Calculated properties

## bare Si(001)-2×1, band of the rock of PH2 bonded to Si (one mode per cell) at the reacting site after the step PH3(g) → PH2* + H* (at the two atoms of one dimer (bare Si and bare Ge)), 2.4 nm² surface cell
rev-vdW-DF2 results
remark: the product may have lower forms
ω_harm: 671 cm-1

## α-cristobalite SiO2(101) with a single-silanol density of 4.9 nm⁻², band of the antisymmetric C-H stretch of CH3 bonded to C (2 modes per cell) at the reacting site after the step O-H* + Si(nPr)(OMe)3 → O-Si(nPr)(OMe)2* + MeOH, 1.6 nm² surface cell
r²SCAN+rVV10 results
remark: such values missed their lab check in r2SCAN+rVV10; the product may have lower forms
intensity-weighted harmonic frequency ΣI_iω_i/ΣI_i: 3088 cm-1
fundamental frequency in the Morse oscillator model: 2962 cm-1
ν̃_harm with H replaced by ²H: 2286 cm-1

## bixbyite indium sesquioxide, nearest-neighbor H_i–O_i pair, charge -1, C3 symmetry, local vibrational mode: the 3rd highest of 5, 2-fold degenerate
RPBE at r²SCAN's lattice results
remark: its lab check passed, but had no case like this
harmonic vibrational wavenumber: 709 cm-1

## hydroxylated α-Al2O3(0001), with 15.3 bridging OH per nm², band of the bend of OH bonded to two Al and Hf (the lower in wavenumber of 2 such; 2 modes per cell) at the reacting site after the step O-HfCl3* + H2O → O-HfCl2(OH)* + HCl (earlier: HfCl4 binds at O-H and loses Cl as HCl), 1.4 nm² cell
rev-vdW-DF2 results
remark: such values missed their lab check in r2SCAN+rVV10; the product may have lower forms; less sure, as it couples to atoms that were held
intensity-weighted harmonic frequency ΣI_iω_i/ΣI_i: 831 cm-1

## hydroxylated monoclinic ZrO2(-111) slab carrying 4.5 bridging OH groups per square nanometer, band of the bend of OH bonded to two Zr (the highest in wavenumber of 4 such; one mode per cell) at the reacting site after the step O-H* + MoO2Cl2 → O-MoO2Cl* + HCl, 1.3 nm² surface cell
rev-vdW-DF2 results
remark: such values missed their lab check in r2SCAN+rVV10; the product may have lower forms
ω_harm: 841 cm-1

## amorphous InGaZnO4 with 6.9 OH per nm², band of the torsion of OH bonded to Ga (mixed with the bend of OH bonded to two Zn; 2 modes per cell), 1.2 nm² cell
rev-vdW-DF2 results
remark: such values missed their lab check in r2SCAN+rVV10; one small patch, and a learned potential made the glass
intensity-weighted harmonic frequency ΣI_iω_i/ΣI_i: 485 cm-1

## gaseous AlClBr⁺, singlet, cation of: bromochloroaluminium
ωB97X-D3(BJ) results
harmonic vibrational wavenumber (mode 1 of 4, in increasing order): 128 cm-1
harmonic vibrational wavenumber (mode 2 of 4, in increasing order): 130 cm-1
harmonic vibrational wavenumber (mode 3 of 4, in increasing order): 344 cm-1
harmonic vibrational wavenumber (mode 4 of 4, in increasing order): 767 cm-1

## monoclinic hafnium dioxide (P2_1/c, monoclinic), nearest-neighbor N_i–N_i pair, charge +2, at a 3-fold site of O, C1 symmetry, local vibrational mode: the 2nd highest of 4
r2SCAN meta-GGA results
remark: its lab check passed, but had no case like this
harmonic vibrational wavenumber: 1230 cm-1
harmonic frequency with ¹⁵N substituted for ¹⁴N at both N atoms of the defect: 1202 cm-1
harmonic wavenumber after ¹⁶O → ¹⁸O isotopic substitution of one oxygen atom 1.31 Å from the defect's nitrogen: 1211 cm-1